Compound & Space group & Case & Functional & Remark & Result \\
\hline
CoPtNi$_2$ & P4mm & (110) face, 5.5 Å film & HSEsol & - & total magnetic moment per atom 1.1 μ_B/atom \\
Zr$_3$PtCu$_2$Al$_3$ & P-62m & - & MACE-MPA-0 (machine-learned potential) & without LO-TO splitting & highest-frequency Γ mode without LO–TO splitting 298 cm-1 \\
ZrCo$_2$P$_2$ & P-3m1 & (11-20) face, 7.3 Å film & r2SCAN meta-GGA & - & work function 4.4 eV \\
LaIrSn$_3$ & I4mm & (100) face, 9.5 Å film & HSE12s & - & work function 4.2 eV \\
In4TeSe2S & - & sheet & HSE06 hybrid DFT & - & calculated band gap 2.2 eV \\
IrF$_3$ & R-3c & - & HISS+SOC & - & calculated band gap 4.2 eV \\
fluorite-type PtAl$_2$ & Fm-3m & - & DFT (PBEsol) & - & density of electronic states g(E) within roughly 0.2 eV on either side of the Fermi level 0.395 states/eV per atom; average v$_F$ 9.903 10⁵ m/s \\
LaLiIn$_5$ & P4/mmm & - & optPBE-vdW & - & density of electronic states g(E) within roughly 0.4 eV on either side of the Fermi level 0.444 states/eV per atom \\
Co$_5$Pt$_6$Cu & Cmmm & - & PET-OMat-S (machine-learned potential) & - & cell volume per atom 14 Å^3/atom \\
U2CrN3 & Immm & (010) surface, 7.4 Å film & DFT-LDA & - & density of electronic states g(E) within roughly 0.2 eV on either side of the Fermi level 1.460 states/eV per atom; spin polarization around the Fermi energy 29.91 %; largest on-site spin moment 1.729 μ_B \\
Ag$_2$BiSbF$_8$ & I4/mmm & - & r2SCAN meta-GGA & - & crystallographic density D$_x$ 6.518 g cm⁻³; mean distance to the closest neighbouring atom 2.361 Å; a-axis lattice constant 5.531 Å; unit-cell parameter c 11.63 Å; mean Bi–neighbor distance (8 nearest neighbors) 2.378 Å; mean Sb–neighbor distance (8 nearest neighbors) 2.321 Å \\
Ta$_2$WGe$_6$ & C222 & gallium at the germanium position ($\mathrm{Ga_{Ge}}$) (next to 5 Ge, 2 Ta and 3 W), 1 in 24 & r2SCAN meta-GGA & - & ΔE$_{sub}$ -0.5 eV \\